Computed values

We ran r2SCAN+SOC on Ba2CaReO6 in I4/m and found that its density of states N(E) averaged over approximately E_F ± 0.2 eV is 0.496 states/eV per atom.

When BiCa (110) in P4/mmm, tetragonal (10.5 Å film) is calculated with LDA (remark: doubtful), the density of states N(E) averaged over approximately E_F ± 0.2 eV is 0.326 states/eV per atom.

We ran r2SCAN+D4+SOC on Au5Cu4Ga2 (001) in C2/m, monoclinic (9.6 Å film) and found that its density of states N(E) averaged over approximately E_F ± 0.2 eV is 0.337 states/eV per atom.

We ran r²SCAN on CoIr (10-10) in P-3m1, trigonal (6.9 Å film) and found that its density of states N(E) averaged over approximately E_F ± 0.2 eV is 0.985 states/eV per atom, its spin polarization near the Fermi level is -21.42 % and its max. atomic spin moment m_s is 2.108 Bohr magnetons.

We ran GGA-PBEsol on AlNZr3 (110) in Cmcm, orthorhombic (6.4 Å film) and found that its density of states N(E) averaged over approximately E_F ± 0.2 eV is 1.015 states/eV per atom.

We ran r2SCAN+D3(BJ) on a 2D form of NbReS4 in P-1, triclinic (2 layers) and found that its density of states N(E) averaged over approximately E_F ± 0.2 eV is 0.269 states/eV per atom.

When Co4Fe (0001) in R-3m, rhombohedral (12.0 Å film) is calculated with optB88-vdW, the density of states N(E) averaged over approximately E_F ± 0.2 eV is 1.083 states/eV per atom, the spin polarization near the Fermi level is -73.91 % and the max. atomic spin moment m_s is 2.607 Bohr magnetons.

We ran r²SCAN on CuPt3Y2 (10-10) in P63/mmc, hexagonal (4.7 Å film) and found that its density of states N(E) averaged over approximately E_F ± 0.2 eV is 0.642 states/eV per atom.

When AgInTiZn in P4mm, tetragonal is calculated with GGA-PBEsol, the density of states N(E) averaged over approximately E_F ± 0.2 eV is 0.550 states/eV per atom, the mean Fermi speed is 3.929 10⁵ m/s, the shear modulus (VRH average) is 43.84 GPa, the E_Hill is 115.9 GPa, the c11 is 158.3 GPa and the c12 is 77.32 GPa.

When the (110) surface of Ni4ZnAl3 in P4/mmm (4.0 Å film) is calculated with HSE12 (remark: doubtful), the density of states N(E) averaged over approximately E_F ± 0.2 eV is 0.425 states/eV per atom.

When Co3CsO6 in C2/m, monoclinic is calculated with r2SCAN+rVV10, the density of states N(E) averaged over approximately E_F ± 0.2 eV is 0.493 states/eV per atom, the spin polarization near the Fermi level is -99.68 % and the max. atomic spin moment m_s is 0.548 Bohr magnetons.

We ran r²SCAN on Sc2Y3 in R-3m, rhombohedral and found that its density of states N(E) averaged over approximately E_F ± 0.2 eV is 1.608 states/eV per atom.

We ran HSE on BFeY in P4/nmm, tetragonal and found that its density of states N(E) averaged over approximately E_F ± 0.2 eV is 0.472 states/eV per atom, its spin polarization near the Fermi level is -8.59 % and its max. atomic spin moment m_s is 1.905 Bohr magnetons.

When IrLiMnO6 (11-20) in P312, trigonal (10.0 Å film) is calculated with GGA-PBEsol (remark: doubtful), the density of states N(E) averaged over approximately E_F ± 0.2 eV is 0.387 states/eV per atom, the spin polarization near the Fermi level is 63.81 % and the max. atomic spin moment m_s is 2.091 Bohr magnetons.

When Pd5Sc4Zr in P4/mmm, tetragonal is calculated with GGA-PBEsol, the density of states N(E) averaged over approximately E_F ± 0.2 eV is 0.768 states/eV per atom.

We ran HSE on Nb3Ru4Ta (110) in P4/mmm, tetragonal (6.4 Å film) and found that its density of states N(E) averaged over approximately E_F ± 0.2 eV is 0.480 states/eV per atom.